First-principles data

1. NbGa (I4_1/amd), (001) facet, 9.8 Å slab: r²SCAN+D3(BJ)-ATM specific surface energy 2.39 J/m2
2. RbTlCdSe2 (C2/m), (010) facet, 6.6 Å slab: HSE06 hybrid DFT (remark: doubtful: it includes the strain energy of another functional's geometry) specific surface energy 0.26 J/m2
3. mitrofanovite Pt3Te4 (R-3m), (11-20) surface, 4.0 Å film: GGA-PBEsol specific surface energy 0.86 J/m2
4. LaZnRhGe2 (I-4m2), (100) facet, 4.2 Å slab: optB88-vdW (remark: doubtful: it includes the strain energy of another functional's geometry) specific surface energy 1.20 J/m2
5. HfTiTaPd (P4mm), (110) facet, 4.6 Å slab: HSE06 hybrid DFT (remark: doubtful: it includes the strain energy of another functional's geometry) specific surface energy 1.94 J/m2
6. CaBi2O4 (Fdd2), (010) facet, 8.9 Å slab: SOGGA (remark: doubtful: it includes the strain energy of another functional's geometry) specific surface energy 0.51 J/m2
7. YScSb2 (Pmmn), (001) facet, 8.4 Å slab: GGA-PBEsol specific surface energy 1.14 J/m2
8. InAlSb2 (R3m), (11-20) surface, 11.2 Å film: r2SCAN meta-GGA specific surface energy 0.52 J/m2
9. VO2 (vanadium dioxide) (I4/m), (100) facet, 10.0 Å slab: HSE06 hybrid DFT (remark: doubtful: it includes the strain energy of another functional's geometry) specific surface energy 0.32 J/m2
10. ScCo6Ge6 (P6/mmm), (10-11) facet, 11.3 Å slab: r²SCAN+rVV10 (remark: doubtful: it includes the strain energy of another functional's geometry) specific surface energy 1.99 J/m2
11. CoNiSn4 (R-3m), (11-20) facet, 4.3 Å slab: r2SCAN meta-GGA specific surface energy 0.89 J/m2
12. Co3Ag2Cu2 (R3m), (11-20) facet, 6.5 Å slab: GGA-PBEsol specific surface energy 1.64 J/m2
13. Au2Cu3InSn6 (P-3m1), (10-10) facet, 7.4 Å slab: PET-OMat-S (machine-learned potential) specific surface energy 0.52 J/m2
14. SrSiAs2 (I-42d), (110) surface, 7.5 Å film: N12-SX (remark: doubtful: it includes the strain energy of another functional's geometry) specific surface energy 0.53 J/m2
15. Ba2PbF6 (Immm), (100) facet, 4.3 Å slab: PET-MAD-S 1.6 (machine-learned potential) specific surface energy 0.43 J/m2
16. Cu2HgSiSeTe3 (Cm), (010) surface, 12.8 Å film: OFR2 (remark: doubtful: it includes the strain energy of another functional's geometry) specific surface energy 0.48 J/m2
17. CaY3Bi4 (P2/c), (010) facet, 8.8 Å slab: MACE-MPA-0 (machine-learned potential) specific surface energy 0.61 J/m2
18. MgNiN (P4/mmm), (110) surface, 6.6 Å film: PET-OMat-S (machine-learned potential) specific surface energy 0.76 J/m2
19. Au3Cu2In (Cmmm), (010) surface, 12.9 Å film: MACE-MPA-0 (machine-learned potential) specific surface energy 0.66 J/m2
20. HfTaVC2 (R3m), (11-20) surface, 9.3 Å film: r2SCAN meta-GGA specific surface energy 3.20 J/m2
21. Ba2In2O5 (barium indate) (C2/m), (001) facet, 11.9 Å slab: HSE06 hybrid DFT specific surface energy 1.00 J/m2
22. Hf2NiP (P2_1/m), (010) facet, 5.3 Å slab: HSE06 hybrid DFT (remark: doubtful: it includes the strain energy of another functional's geometry) specific surface energy 2.35 J/m2
23. TaNb2Si2 (P4/mbm), (100) surface, 13.4 Å film: HSE06 hybrid DFT (remark: doubtful: it includes the strain energy of another functional's geometry) specific surface energy 2.68 J/m2
24. In4P2AsSb (P3m1), (11-20) facet, 6.4 Å slab: r2SCAN meta-GGA specific surface energy 0.52 J/m2
25. Mo4BSi (P4/mcc), (110) facet, 8.1 Å slab: r2SCAN meta-GGA specific surface energy 2.90 J/m2
26. Ni2AuSn4 (R-3m), (10-11) surface, 3.6 Å film: SG4 (remark: doubtful: it includes the strain energy of another functional's geometry) specific surface energy 0.92 J/m2
27. La2Ni2In (P4/mbm), (100) surface, 3.8 Å film: GGA-PBEsol specific surface energy 1.09 J/m2
28. ZrIn2 (I4_1/amd), (001) facet, 13.6 Å slab: MACE-MPA-0 (machine-learned potential) specific surface energy 1.03 J/m2
29. BaAlSnH (P3m1), (11-20) facet, 6.9 Å slab: PET-OMat-S (machine-learned potential) specific surface energy 0.67 J/m2
30. SrScAs (P4/nmm), (100) surface, 14.9 Å film: GGA-PBEsol specific surface energy 0.87 J/m2
31. Pt2NiSi4 (R-3m), (11-20) facet, 9.4 Å slab: r2SCAN meta-GGA specific surface energy 1.38 J/m2
32. LaNiGe2 (Cmcm), (001) facet, 4.2 Å slab: r2SCAN meta-GGA specific surface energy 1.19 J/m2